First-principles data

gaseous AlMe2(AsH3)⁻, in loosely held pieces, anion of: (arsine)dimethylaluminium
functional: ωB97M-V//ωB97X-D3(BJ)
ground-state 2S + 1 value: 1

Si, complex of a platinum substitutional and a nitrogen substitutional, spin magnetic moments of 0 and 1 μB in charge states +1 and 0, respectively
functional: HISS + one-dimensional multiphonon theory with HSE06 coupling
remark: one charge is never the lowest (negative U); other routes probably dominate; such values missed their lab check badly, and real capture can be far faster
σ_p(T = 300 K) for direct multiphonon capture of a hole at a defect of charge 0: 4.3e-20 cm²

first transition state in the aqueous oxidation of the Si-H bond of Si(CH3)3-H (a cluster model of hydrogen-rich SiC or SiCO) by HO2⁻, 3 further explicit waters, etchant at 1 mol/L, multistep oxidation; at this point: Si-O forms and H transfer
functional: ωB97M-V/SMD//B3LYP-D4
Wiberg bond order between the central Si and the leaving H: 0.74
intrinsic atomic orbital partial charge on the central silicon atom: 1.24 e
q_IAO(leaving H): -0.30 e
bond order (Wiberg) of the nascent Si–O bond: 0.19

zinc-blende ZnS(110), with one H2S for each top Zn, a third of them split into SH and H, band of the wag of SH2 bonded to Zn (mixed with the rock of SH2 bonded to Zn; the higher in wavenumber of 2 such; 2 modes per cell) at the reacting site before the step S-H* + MoO2Cl2 → S-MoO2Cl* + HCl, 1.2 nm² cell
functional: DFT-PBEsol
remark: not checked against measurements
infrared intensity I_⊥ (per cell, field perpendicular to the surface plane): 0.0 km/mol